r2SCAN+rVV10 predicts that GaPSe2S2 (space group P2_1/c, no. 14) has a volume per atom of 24.7 Å3/atom. G0W0 with spin-orbit coupling gives spinel zinc gallate (space group Fd-3m, no. 227) a computed E_gap of 5.00 eV.